## Mo2TaZr (Fm-3m, no. 225)
MACE-MPA-0 (machine-learned potential) results
lowest ω_opt(Γ) (< 0 if imaginary): 140.6 cm^-1

## AgAu2KSe2 (C2/m, no. 12)
PBEsol results
CBM effective mass: 0.30 mₑ

## AlO3Si (P-31m, no. 162)
SevenNet-0 (machine-learned potential) results
cell volume per atom: 11.3 A^3/atom

## Ga2Ge3InLa3Y3 (C2, no. 5), +3% equibiaxial strain in (001), other strain components zero
r2SCAN results
lowest ω_opt(Γ) (< 0 if imaginary): 63.69 cm^-1

## osbornite (titanium nitride), +2% equibiaxial strain in (111), other strain components zero
PET-MAD-S 1.6 (machine-learned potential) results
remark: without LO-TO splitting
highest-frequency Γ mode without LO–TO splitting: 497 cm^-1

## barium hexafluorosilicate (R-3m, no. 166), under uniaxial strain of +3% in the [0001] direction, other dimensions fixed
r²SCAN+SOC results
strain energy: 4.364 meV per atom
σ_uniaxial (tensile > 0): 3.329 GPa

## MgSO4 (Cmcm)
PBEsol results
elastic-constant Debye temperature T_D: 606.3 K

## Co2PtTi3 (P4/mmm, no. 123)
PBEsol results
near-Fermi-level density of states (DOS, window half-width ≈ 0.2 eV): 1.104 states/eV per atom
electron spin polarization in an energy window around E_F: 17.68 %
VRH shear modulus G: 59.48 GPa
E_Hill: 162.0 GPa
elastic modulus C11: 261.1 GPa
elastic modulus C12: 149.5 GPa